First-principles data

Calculations on Y<sub>3</sub>Cu<sub>9</sub>Al<sub>2</sub> in C2/m with HSEsol yield a D(E) averaged from about 0.4 eV below to about 0.4 eV above E<sub>F</sub> of 0.422 states/eV per atom.